Computed values

According to r2SCAN, the Zr$_{5}$Si$_{3}$/GaSb(110) interface has an interface energy per unit area of 0.88 J/m².

According to r2SCAN, the Rh$_{2}$Sn/Si(110) interface has an interface energy per unit area of -0.83 J/m².

According to r2SCAN, ZrSi2 on InP(001) has an interface energy per unit area of -0.11 J/m².

At the r2SCAN level, the Ti$_{2}$N/CdS(10$\bar{1}$0) interface shows an interface energy per unit area of 0.08 J/m².

According to r2SCAN, the V$_{2}$Ga$_{5}$/Ge(110) interface has an interface energy per unit area of 1.02 J/m².

According to r2SCAN, the BaSi/Si(110) interface, with interfacial In has an interface energy per unit area of 0.52 J/m².

At the r2SCAN level, the Ag$_{3}$Sb/SiGe(110) interface shows an interface energy per unit area of 0.68 J/m².

At the r2SCAN level, the Rh$_{3}$Se$_{8}$/6H-SiC(000$\bar{1}$) interface shows an interface energy per unit area of 1.29 J/m².